* trigonal FeMnNi2 in P3m1, keeping the FePtNi2 lattice: PW91 magnetic moment per atom 1.84 μ_B/atom
* rhombohedral BiFe2AlO6 in R3: GGA-PBE magnetic moment per atom 0.00 μ_B/atom
* Co2SiO4 in Fd-3m, at 4 GPa: GGA-PBE magnetic moment per atom 0.86 μ_B/atom
* cubic iron selenide in F-43m: rev-vdW-DF2 (remark: not the ground state) magnetic moment per atom 0.31 μ_B/atom
* rhombohedral Co2MnFe3O8 in R-3m: PBE+U magnetic moment per atom 0.93 μ_B/atom
* tetragonal perovskite SRO in I4/mcm, +1% (110) biaxial strain: GGA-PBEsol magnetic moment per atom 0.33 μ_B/atom [measured: unstrained SrRuO3 (orthorhombic): saturation moment per atom = 0.28 μB (low temperature)]
* CdMnZnS3 in Imm2, -0.75% biaxial strain in the (001) plane: GGA-PBEsol magnetic moment per atom 0.00 μ_B/atom
* tetragonal potassium perruthenate in I4_1/a: GGA-PBE magnetic moment per atom 0.16 μ_B/atom